[r²SCAN] NiB4 (R-3m), +0.8% biaxial strain in the (0001) plane: cell parameter a = 2.926 Å, cell parameter along the c axis = 14.88 Å, crystal density = 4.602 g/cm^3, mean nearest-neighbour distance = 1.753 Å, min. Ni–1NN distance = 2.052 Å, longest Ni–neighbour distance in the first coordination sphere = 2.089 Å
[r2SCAN+D3(BJ)] C2CuN2Se2 (C2/m): cell parameter a = 12.14 Å, lattice parameter b = 3.538 Å, cell parameter along the c axis = 5.794 Å, crystal density = 3.668 g/cm^3, mean nearest-neighbour distance = 1.537 Å, angle β between the conventional lattice vectors a and c = 95.80 °
[r2SCAN+D3(BJ)] C22H14N2 (P21/c), at 6 GPa: cell parameter a = 8.536 Å, lattice parameter b = 4.912 Å, cell parameter along the c axis = 14.24 Å, crystal density = 1.796 g/cm^3, mean nearest-neighbour distance = 1.152 Å, min. N–1NN distance = 1.010 Å
[r²SCAN] TiSiC2 (P63mc): cell parameter a = 3.228 Å, cell parameter along the c axis = 10.37 Å, crystal density = 3.549 g/cm^3, mean nearest-neighbour distance = 1.916 Å
[HSE06+D3] MoW2Se6 (P-6m2), -1.5% biaxial strain in the (0001) plane: cell parameter a = 3.216 Å, cell parameter along the c axis = 20.37 Å, crystal density = 8.531 g/cm^3, mean nearest-neighbour distance = 2.503 Å, min. W–1NN distance = 2.505 Å, longest W–neighbour distance in the first coordination sphere = 2.506 Å
[HSE06+D3] elemental fluorine (Fmmm): cell parameter a = 3.269 Å, lattice parameter b = 5.310 Å, cell parameter along the c axis = 7.344 Å, crystal density = 1.980 g/cm^3, mean nearest-neighbour distance = 1.389 Å [expt.: F2 (solid): density 1.9 g/cm³]
[PBEsol] FeMnGe (P63/mmc), at 3 GPa: cell parameter a = 4.027 Å, cell parameter along the c axis = 4.924 Å, crystal density = 8.809 g/cm^3, mean nearest-neighbour distance = 2.371 Å, min. Fe–1NN distance = 2.325 Å, longest Fe–neighbour distance in the first coordination sphere = 2.631 Å [expt.: FeMnGe (MnGeNi type, hexagonal, P63/mmc) at ambient pressure: a = 4.104, c = 5.223 Å]
[r2SCAN+D3(BJ)] ordered TaSe0.25S2.75 (Pm), -2% biaxial strain in the (010) plane: cell parameter a = 9.279 Å, lattice parameter b = 3.414 Å, cell parameter along the c axis = 9.625 Å, crystal density = 6.579 g/cm^3, mean nearest-neighbour distance = 2.454 Å, min. Se–1NN distance = 2.411 Å